Calculated properties

r2SCAN+rVV10 gives tetragonal PtNi3 (No. 139) a magnetic moment of 0.70 μ_B/atom. In experiments on Ni0.75Pt0.25 (alloy), the saturation moment per atom is 0.44 μB.
AM05 predicts that FePdNi (P-6m2) has a magnetic moment of 1.28 μ_B/atom.